DFT results

crystal	space group	system	theory	remark	result
Rb<sub>3</sub>AuI<sub>2</sub>	I4/mmm	-	DFT-r2SCAN	-	electron effective mass 0.61 m_e
Cu<sub>3</sub>SbSe<sub>4</sub>	P-43m	neutral antimony-on-selenium antisite defect, 32-atom cell, from the pure elements	DFT-HSE06	doubtful: it includes the strain energy of another functional's geometry	formation energy 1.5 eV
CsK<sub>3</sub>Te<sub>2</sub>Cl<sub>8</sub>I<sub>4</sub>	P-4m2	-	DFT-r2SCAN	-	volume 35 Å³/atom
Pb2SnS3	Pmmn	(010) surface, 6.2 Å film	HISS	-	computed smallest direct gap 1.469 eV
HfSe<sub>3</sub>	P2<sub>1</sub>/m	rhenium at the selenium position (site 1 of 3), 1 in 24	HSE06+D3(BJ)	-	computed gap between filled and empty levels 0.000 eV
In3Al5PAs7	Cm	Ge substituting for Al (site 2 of 5), 1 in 15	BLYP+D3	doubtful: it includes the strain energy of another functional's geometry	substitution energy 1.9 eV
Ru2ZnAl3	P4/mmm	(110) surface, 8.8 Å film	DFT-HSE06	-	computed band gap 0.0 eV
CsTlTeSe<sub>2</sub>(010)	C2/m	5.4 Å film	r²SCAN+rVV10	-	surface energy 0.2 J/m2
Zr<sub>2</sub>VSe<sub>6</sub>	C2/m	-	DFT (LDA)	-	computed band gap 0.0 eV
Pt5Au4	I4/mmm	neutral Pt vacancy (next to 6 Au and 6 Pt), 27-atom cell	MVS	-	density of states within about 0.4 eV of the Fermi level 0.724 states/eV per atom
Hf<sub>2</sub>CN	R3m	boron at the carbon position, 1 in 7	DFT-HSE06	-	substitution energy 1.5 eV
BaSrAg4Sn2S4Se4	P2	-	PET-OMAD-S (machine-learned potential)	-	formation energy -0.7 eV/atom